1. ordered MgZr₀.₅Ti₀.₅O₃ [#123]: AM05 lowest optical phonon at the zone centre (negative if imaginary) -304.0 cm⁻¹
2. ordered KSnP₀.₅Sb₀.₅ [#156]: PET-MAD-S 1.6 (machine-learned potential) lowest optical phonon at the zone centre (negative if imaginary) 40.99 cm⁻¹
3. ordered Cd₀.₅Hg₀.₅Te [#156], +1% uniaxial strain along [11-20]: PBE lowest optical phonon at the zone centre (negative if imaginary) 20.62 cm⁻¹
4. ZnHg₂Te₃ [#44]: r2SCAN lowest optical phonon at the zone centre (negative if imaginary) 21.39 cm⁻¹
5. NbNaS₂ [#194]: PET-MAD-S 1.6 (machine-learned potential) lowest optical phonon at the zone centre (negative if imaginary) 56.98 cm⁻¹
6. ordered Zr₀.₅Ti₀.₅Si [#65]: MACE-MPA-0 (machine-learned potential) lowest optical phonon at the zone centre (negative if imaginary) 61.46 cm⁻¹
7. magnesium iodide [#166], -2.4% biaxial strain in the (0001) plane, other dimensions held: SevenNet-l3i5+D3(BJ) (machine-learned potential) lowest optical phonon at the zone centre (negative if imaginary) 59.26 cm⁻¹
8. hafnium silicate [#12]: PET-OMat-S (machine-learned potential) lowest optical phonon at the zone centre (negative if imaginary) -72.99 cm⁻¹
9. Sr₂NaAsI₂ [#187]: PET-MAD-S 1.6 (machine-learned potential) lowest optical phonon at the zone centre (negative if imaginary) 33.86 cm⁻¹
10. Al₂CoCu [#139]: PET-OMat-S (machine-learned potential) lowest optical phonon at the zone centre (negative if imaginary) 130.5 cm⁻¹
11. VTaO4 [P-4m2]: PBEsol lowest optical phonon at the zone centre (negative if imaginary) -103.3 cm⁻¹
12. wurtzite cadmium telluride [#186], +1.5% uniaxial strain along [1-100]: PBEsol lowest optical phonon at the zone centre (negative if imaginary) 27.45 cm⁻¹
13. Ca2SbF [R-3m]: PET-MAD-S 1.6 (machine-learned potential) lowest optical phonon at the zone centre (negative if imaginary) -139.5 cm⁻¹
14. hexagonal cadmium selenide, -0.8% biaxial strain in the (0001) plane: bond-order (force field) lowest optical phonon at the zone centre (negative if imaginary) 55.71 cm⁻¹
15. Sr2TiZrS6 [P4/mmm]: MACE-MPA-0 (machine-learned potential) lowest optical phonon at the zone centre (negative if imaginary) -132.7 cm⁻¹
16. ordered Mg₀.₅Cd₀.₅S [#160]: PBEsol lowest optical phonon at the zone centre (negative if imaginary) 57.76 cm⁻¹
17. Hg2SSe [R-3m]: PET-MAD-S 1.6 (machine-learned potential) lowest optical phonon at the zone centre (negative if imaginary) -122.4 cm⁻¹
18. BiSbSe₃, nanosheet, +2.4% biaxial strain in its plane: PBEsol lowest optical phonon at the zone centre (negative if imaginary) 45.50 cm⁻¹
19. Sn₂Ir [#225]: SevenNet-l3i5 (machine-learned potential) lowest optical phonon at the zone centre (negative if imaginary) 91.79 cm⁻¹
20. LaCuOS [P4/nmm], +0.5% biaxial strain in the (110) plane: PBE lowest optical phonon at the zone centre (negative if imaginary) 58.19 cm⁻¹, mean electronic relative permittivity 7.356, long-wavelength refractive index (mean over directions) 2.712
21. Cd2Bi [P6/mmm]: LDA lowest optical phonon at the zone centre (negative if imaginary) -36.01 cm⁻¹
22. tetragonal WSi2 [I4/mmm], -2.25% uniaxial strain along [100]: PBE (remark: doubtful: differences from other cells or methods may come from unequal k-meshes, smearings or other settings) lowest optical phonon at the zone centre (negative if imaginary) 261.5 cm⁻¹
23. ordered Hf₀.₅Ti₀.₅O₂ [#119], at 10 GPa: vdW-DF-cx lowest optical phonon at the zone centre (negative if imaginary) 21.86 cm⁻¹
24. HfCaH₆ [#12]: PET-MAD-S 1.6 (machine-learned potential) lowest optical phonon at the zone centre (negative if imaginary) -471.8 cm⁻¹